Simulation summary

We ran r²SCAN+rVV10 on Tl2B2Se7 [C2/c] and found that its n-type DOS effective mass is 3.8 m_0, its N_c at 300 K is 1.9e+20 cm^-3, its gap to the next-higher conduction band is 0.07 eV, its hole effective mass is 0.99 m_0, its valence-band density-of-states effective mass is 1.9 m_0 and its N_V (300 K) is 6.5e+19 cm^-3. We ran r²SCAN on half-Heusler HfNiSi and found that its n-type DOS effective mass is 2.0 m_0, its N_c at 300 K is 7e+19 cm^-3, its gap to the next-higher conduction band is 1.71 eV, its hole effective mass is 0.84 m_0, its valence-band density-of-states effective mass is 4.8 m_0 and its N_V (300 K) is 2.6e+20 cm^-3. When ordered ZnSe₀.₂₅S₀.₇₅ [R3m] is calculated with r²SCAN, the n-type DOS effective mass is 0.18 m_0, the N_c at 300 K is 2e+18 cm^-3, the gap to the next-higher conduction band is 0.98 eV, the hole effective mass is 0.90 m_0, the valence-band density-of-states effective mass is 2.1 m_0 and the N_V (300 K) is 7.5e+19 cm^-3. When Zr2NiPtSn2 [Pm] is calculated with r²SCAN, the n-type DOS effective mass is 0.79 m_0, the N_c at 300 K is 1.8e+19 cm^-3, the gap to the next-higher conduction band is 0.27 eV, the hole effective mass is 1.2 m_0, the valence-band density-of-states effective mass is 2.0 m_0 and the N_V (300 K) is 7.2e+19 cm^-3. When Tb₂CuB₈O₁₆ [P2₁/c] is calculated with r²SCAN, the n-type DOS effective mass is 21 m_0, the N_c at 300 K is 2.5e+21 cm^-3, the gap to the next-higher conduction band in the same spin channel is 0.00 eV, the ΔE from CBM to opposite-spin CBM is 3.03 eV, the hole effective mass is 10 m_0 and the valence-band density-of-states effective mass is 5.1 m_0. When RbDyMgTe₃ [Cmcm] is calculated with r²SCAN+rVV10, the n-type DOS effective mass is 0.65 m_0, the N_c at 300 K is 1.3e+19 cm^-3, the gap to the next-higher conduction band is 0.21 eV, the hole effective mass is 0.57 m_0, the valence-band density-of-states effective mass is 0.88 m_0 and the N_V (300 K) is 2.1e+19 cm^-3. We ran r²SCAN on barium zinc divanadate [P2₁/c] and found that its n-type DOS effective mass is 9.6 m_0, its N_c at 300 K is 7.5e+20 cm^-3, its gap to the next-higher conduction band is 0.00 eV, its hole effective mass is 5.2 m_0, its valence-band density-of-states effective mass is 6.0 m_0 and its N_V (300 K) is 3.7e+20 cm^-3. When NaLiMoCl₆ [P3̄1c] is calculated with r²SCAN+U, the n-type DOS effective mass is 1.2 m_0, the N_c at 300 K is 3.5e+19 cm^-3, the gap to the next-higher conduction band in the same spin channel is 0.05 eV, the ΔE from CBM to opposite-spin CBM is 1.32 eV, the hole effective mass is 2.8 m_0 and the valence-band density-of-states effective mass is 3.1 m_0. We ran r²SCAN on PtSiP [P2₁] and found that its n-type DOS effective mass is 1.7 m_0, its N_c at 300 K is 5.5e+19 cm^-3, its gap to the next-higher conduction band is 0.78 eV, its hole effective mass is 0.33 m_0, its valence-band density-of-states effective mass is 1.0 m_0 and its N_V (300 K) is 2.7e+19 cm^-3. When TlMnO₃ [C2/c] is calculated with r²SCAN+U, the n-type DOS effective mass is 0.44 m_0, the N_c at 300 K is 7.2e+18 cm^-3, the gap to the next-higher conduction band in the same spin channel is 0.92 eV, the hole effective mass is 1.7 m_0, the valence-band density-of-states effective mass is 4.0 m_0 and the N_V (300 K) is 2e+20 cm^-3. We ran r²SCAN+rVV10 on Ag₂PbHgCl₆ [R3] and found that its n-type DOS effective mass is 3.6 m_0, its N_c at 300 K is 1.7e+20 cm^-3, its gap to the next-higher conduction band is 1.67 eV, its hole effective mass is 1.8 m_0, its valence-band density-of-states effective mass is 7.7 m_0 and its N_V (300 K) is 5.4e+20 cm^-3. When C₅H₁₄Cl₂N₂O₃Pt [P1̄] is calculated with r²SCAN+rVV10, the n-type DOS effective mass is 10 m_0, the N_c at 300 K is 8e+20 cm^-3, the gap to the next-higher conduction band is 0.54 eV, the hole effective mass is 13 m_0, the valence-band density-of-states effective mass is 12 m_0 and the N_V (300 K) is 1.1e+21 cm^-3. We ran r²SCAN+rVV10 on Ca₂GeI₆ [P3̄1m] and found that its n-type DOS effective mass is 7.0 m_0, its N_c at 300 K is 4.6e+20 cm^-3, its gap to the next-higher conduction band is 0.00 eV, its hole effective mass is 1.4 m_0, its valence-band density-of-states effective mass is 1.8 m_0 and its N_V (300 K) is 5.9e+19 cm^-3. When CsBiSe₂ [R3m] is calculated with r²SCAN+rVV10, the n-type DOS effective mass is 0.26 m_0, the N_c at 300 K is 3.4e+18 cm^-3, the gap to the next-higher conduction band is 1.39 eV, the hole effective mass is 1.6 m_0, the valence-band density-of-states effective mass is 7.5 m_0 and the N_V (300 K) is 5.1e+20 cm^-3. When CsTlI2 [P4/mmm] is calculated with r²SCAN+rVV10, the n-type DOS effective mass is 0.43 m_0, the N_c at 300 K is 7e+18 cm^-3, the gap to the next-higher conduction band is 0.48 eV, the hole effective mass is 1.0 m_0, the valence-band density-of-states effective mass is 3.0 m_0 and the N_V (300 K) is 1.3e+20 cm^-3. We ran r²SCAN on SrAgScS₃ [P2₁/m] and found that its n-type DOS effective mass is 0.72 m_0, its N_c at 300 K is 1.5e+19 cm^-3, its gap to the next-higher conduction band is 0.39 eV, its hole effective mass is 0.86 m_0, its valence-band density-of-states effective mass is 1.3 m_0 and its N_V (300 K) is 3.6e+19 cm^-3. When KFe₂PdBr₈ [Cm] is calculated with r²SCAN+U+rVV10, the n-type DOS effective mass is 5.5 m_0, the N_c at 300 K is 3.2e+20 cm^-3, the gap to the next-higher conduction band in the same spin channel is 0.23 eV, the ΔE from CBM to opposite-spin CBM is 0.04 eV, the hole effective mass is 3.3 m_0 and the valence-band density-of-states effective mass is 2.7 m_0. We ran r²SCAN+U+rVV10 on Cs3TlV2Cl9 [C2/m] and found that its n-type DOS effective mass is 13 m_0, its N_c at 300 K is 1.1e+21 cm^-3, its gap to the next-higher conduction band in the same spin channel is 1.91 eV, its valence-band density-of-states effective mass is 12 m_0, its N_V (300 K) is 1.1e+21 cm^-3 and its valence-band separation E_v1 − E_v2 within the VBM spin channel is 0.46 eV. We ran r²SCAN on Mg3WO6 [P21/c] and found that its n-type DOS effective mass is 2.5 m_0, its N_c at 300 K is 9.8e+19 cm^-3, its gap to the next-higher conduction band is 0.20 eV, its hole effective mass is 3.7 m_0, its valence-band density-of-states effective mass is 5.6 m_0 and its N_V (300 K) is 3.3e+20 cm^-3. When Mg₅CdO₆ [C2/m] is calculated with r²SCAN, the n-type DOS effective mass is 0.34 m_0, the N_c at 300 K is 5e+18 cm^-3, the gap to the next-higher conduction band is 3.53 eV, the hole effective mass is 1.3 m_0, the valence-band density-of-states effective mass is 1.7 m_0 and the N_V (300 K) is 5.7e+19 cm^-3. We ran r²SCAN+rVV10 on HoErCBr₂ [P3m1] and found that its n-type DOS effective mass is 1.5 m_0, its N_c at 300 K is 4.8e+19 cm^-3, its gap to the next-higher conduction band is 3.45 eV, its hole effective mass is 1.8 m_0, its valence-band density-of-states effective mass is 4.6 m_0 and its N_V (300 K) is 2.4e+20 cm^-3. When Cs₃LaPm₂Te₆ [C2/m] is calculated with r²SCAN+rVV10, the n-type DOS effective mass is 1.3 m_0, the N_c at 300 K is 3.5e+19 cm^-3, the gap to the next-higher conduction band is 0.25 eV, the hole effective mass is 0.65 m_0, the valence-band density-of-states effective mass is 1.2 m_0 and the N_V (300 K) is 3.4e+19 cm^-3. We ran r²SCAN on NdCuO₂ [R3̄m] and found that its n-type DOS effective mass is 1.5 m_0, its N_c at 300 K is 4.7e+19 cm^-3, its gap to the next-higher conduction band is 1.51 eV, its hole effective mass is 2.2 m_0, its valence-band density-of-states effective mass is 4.8 m_0 and its N_V (300 K) is 2.6e+20 cm^-3. We ran r²SCAN+rVV10 on RbKMg₂Sb₂ [P4mm] and found that its n-type DOS effective mass is 0.40 m_0, its N_c at 300 K is 6.4e+18 cm^-3, its gap to the next-higher conduction band is 0.19 eV, its hole effective mass is 0.62 m_0, its valence-band density-of-states effective mass is 2.4 m_0 and its N_V (300 K) is 9.3e+19 cm^-3.